Calculated properties

crystal	space group	case	functional	result	measured
WMgPb2O6	Pnma, no. 62	-	r2SCAN	ρ 9.14 g/cm3; formation energy ΔEcp relative to the most competing phases -4 meV per atom; atomization energy per atom 5.34 eV atom⁻¹	WMgPb2O6 (C2221): density 9190 kg/m³
hexagonal antiperovskite Ba3SbN	P6_3/mmc, no. 194	-	r2SCAN+rVV10	ρ 5.59 g/cm3; formation energy ΔEcp relative to the most competing phases -148 meV per atom; atomization energy per atom 3.99 eV atom⁻¹	-
Hf2Al2Ba4O11	P6_3/mmc, no. 194	-	r2SCAN	ρ 6.86 g/cm3; atomization energy per atom 6.53 eV atom⁻¹	-
ZrCdTlF7	Cmcm, no. 63	-	r2SCAN	ρ 5.58 g/cm3; formation energy ΔEcp relative to the most competing phases 2 meV per atom; atomization energy per atom 4.69 eV atom⁻¹	-
Li4BrCl3	P-43m, no. 215	-	r2SCAN	ρ 2.06 g/cm3; formation energy ΔEcp relative to the most competing phases 9 meV per atom	-
Au3Ag2S5	C2/m, no. 12	-	r2SCAN	ρ 7.46 g/cm3; formation energy ΔEcp relative to the most competing phases 4 meV per atom; atomization energy per atom 3.20 eV atom⁻¹	-
Mo5Ti2S13	R3, no. 146	-	LDA	ρ 5.00 g/cm3; total DOS at the Fermi energy 0.20 per eV per atom	-
Ga2Sr	P6/mmm, no. 191	-	r2SCAN	ρ 4.90 g/cm3; atomization energy per atom 3.09 eV atom⁻¹; total DOS at the Fermi energy 0.385 per eV per atom	-
MgZnSe2	Pna21	-	r2SCAN+rVV10	ρ 4.24 g/cm3; formation energy ΔEcp relative to the most competing phases 24 meV per atom; atomization energy per atom 3.35 eV atom⁻¹	-
orthorhombic perovskite MgNaH3	-	-	r2SCAN	ρ 1.53 g/cm3; formation energy ΔEcp relative to the most competing phases -17 meV per atom; atomization energy per atom 2.26 eV atom⁻¹	-
InLuBaO4	Pnma, no. 62	-	r2SCAN+rVV10	ρ 8.13 g/cm3; formation energy ΔEcp relative to the most competing phases 4 meV per atom; atomization energy per atom 5.92 eV atom⁻¹	-
orthorhombic TiBaO3	-	-	r2SCAN+rVV10	ρ 6.04 g/cm3; formation energy ΔEcp relative to the most competing phases -48 meV per atom; atomization energy per atom 6.63 eV atom⁻¹	TiBaO3 (phase not stated): density 6.017 g/cm³ (annealed commercial powder, X-ray diffraction)
GaIrCa2C6	R3m, no. 160	-	r2SCAN	ρ 5.00 g/cm3; formation energy ΔEcp relative to the most competing phases -27 meV per atom; atomization energy per atom 6.28 eV atom⁻¹; total DOS at the Fermi energy 0.30 per eV per atom	-
LiAc2Rh3	R-3m	-	r2SCAN	ρ 10.67 g/cm3; atomization energy per atom 4.62 eV atom⁻¹; total DOS at the Fermi energy 0.45 per eV per atom	-
CaHfB2O6	R-3, no. 148	-	r2SCAN	ρ 4.97 g/cm3; formation energy ΔEcp relative to the most competing phases -2 meV per atom; atomization energy per atom 6.98 eV atom⁻¹	-
AlGa2Zr	I4/mmm, no. 139	-	r2SCAN	ρ 6.30 g/cm3; atomization energy per atom 4.24 eV atom⁻¹; total DOS at the Fermi energy 0.24 per eV per atom	-
ErNi3Al9	R32	-	r2SCAN	ρ 4.75 g/cm3; formation energy ΔEcp relative to the most competing phases -26 meV per atom; total DOS at the Fermi energy 0.17 per eV per atom	-
PaSb	Fm-3m, no. 225	-	r2SCAN	ρ 10.01 g/cm3; formation energy ΔEcp relative to the most competing phases 72 meV per atom; atomization energy per atom 5.01 eV atom⁻¹; total DOS at the Fermi energy 1.07 per eV per atom	-
Mn4CoSb4	Pmm2	-	r2SCAN	ρ 7.22 g/cm3; atomization energy per atom 3.25 eV atom⁻¹; total DOS at the Fermi energy 0.406 per eV per atom	-
NaBaRhSi	P4/nmm	-	r2SCAN+rVV10	ρ 4.01 g/cm3; formation energy ΔEcp relative to the most competing phases -47 meV per atom; atomization energy per atom 4.15 eV atom⁻¹; total DOS at the Fermi energy 0.20 per eV per atom	-
BeCu2	I4/mcm, no. 140	-	PBE	ρ 7.14 g/cm3; atomization energy per atom 3.64 eV atom⁻¹; total DOS at the Fermi energy 0.22 per eV per atom	-
CaNaSb3O9	R-3, no. 148	-	PBEsol	ρ 5.10 g/cm3	-
YNaO2	R-3m, no. 166	-	r2SCAN	ρ 4.33 g/cm3; atomization energy per atom 5.76 eV atom⁻¹	-
Ni4DyP2	P4_2/mnm, no. 136	-	r2SCAN	ρ 8.59 g/cm3; formation energy ΔEcp relative to the most competing phases 7 meV per atom; total DOS at the Fermi energy 0.71 per eV per atom	-
Zn2Sr2O2SeS	P3m1, no. 156	-	r2SCAN	ρ 4.68 g/cm3; formation energy ΔEcp relative to the most competing phases 3 meV per atom; atomization energy per atom 4.24 eV atom⁻¹	-
ThCr2Si2-type Co2LaSi2	-	-	r2SCAN	ρ 6.41 g/cm3; formation energy ΔEcp relative to the most competing phases -67 meV per atom; atomization energy per atom 5.20 eV atom⁻¹; total DOS at the Fermi energy 0.58 per eV per atom	-
ScBaSi	P4/nmm, no. 129	without spin polarization	PBE	ρ 3.99 g/cm3; atomization energy per atom 4.01 eV atom⁻¹; total DOS at the Fermi energy 1.19 per eV per atom	-
Sc2SrSb	Cmcm, no. 63	-	r2SCAN+rVV10	ρ 4.30 g/cm3; formation energy ΔEcp relative to the most competing phases 18 meV per atom; atomization energy per atom 4.04 eV atom⁻¹; total DOS at the Fermi energy 0.38 per eV per atom	-
α-AuSe	C2/m	-	r2SCAN+rVV10	ρ 9.75 g/cm3; formation energy ΔEcp relative to the most competing phases -54 meV per atom; atomization energy per atom 3.34 eV atom⁻¹; total DOS at the Fermi energy 0.10 per eV per atom	-
NaNdTi2O6	Pmn21	-	r2SCAN	ρ 5.25 g/cm3; formation energy ΔEcp relative to the most competing phases -1 meV per atom	-
Na2BaAgH5	I4/mcm	-	r2SCAN	ρ 3.74 g/cm3; atomization energy per atom 2.42 eV atom⁻¹	-
τ-AlMn	P4/mmm, no. 123	-	r2SCAN	ρ 4.90 g/cm3; formation energy ΔEcp relative to the most competing phases -66 meV per atom; atomization energy per atom 3.73 eV atom⁻¹; total DOS at the Fermi energy 0.36 per eV per atom	AlMn (τ (L1_0), P4/mmm): density 5.2 g/cm³